Simulation summary

PET-OMAD-S+D3(BJ) (machine-learned potential) predicts that Ga₂Al₄As₃Sb₃ (#156) (remark: without LO-TO splitting) has a top optical phonon of 367 cm-1.
MACE-MPA-0 (machine-learned potential) gives Hg₂Cd₂STe₃ (#47) (remark: without LO-TO splitting) a top optical phonon of 143 cm-1.
rev-vdW-DF2 predicts that AuInSe2 (R-3m) (remark: without LO-TO splitting) has a top optical phonon of 245 cm-1.
DFT-PBEsol predicts that Cu₂LaYS₄ (#119) (remark: without LO-TO splitting) has a top optical phonon of 315 cm-1.
optPBE-vdW gives Pd₂AgSb (#123) (remark: without LO-TO splitting) a top optical phonon of 164 cm-1.
PET-OMAD-S (machine-learned potential) gives LaZnAlGaPb (#99) (remark: doubtful: it relaxed to a cell whose proportions differ from the given one's by over 8%; without LO-TO splitting) a top optical phonon of 319 cm-1.
rVV10 gives Sc₂BiSbTe₆ (#8) (remark: without LO-TO splitting) a top optical phonon of 218 cm-1.
DFT-PBEsol predicts that CoNb₂O₆ (#136) (remark: without LO-TO splitting) has a top optical phonon of 815 cm-1.